DFT results

lead iron niobium oxide Pb2FeNbO6 (No. 123) by DFT-PBEsol (remark: doubtful) → cell parameter along the c axis 7.907 Å, longest O–X distance (X = first-shell neighbor) 1.980 Å
ordered Hf0.5Ti0.5S2 (No. 119), biaxially strained by +0.5% in the (100) plane by DFT (r2SCAN) → cell parameter along the c axis 10.81 Å, density 4.457 g cm⁻³, average nearest-neighbor distance 2.438 Å, minimum distance from S to its nearest neighbors 2.393 Å, longest S–X distance (X = first-shell neighbor) 2.511 Å, ε⊥ (normal to the (100) plane) -0.209 %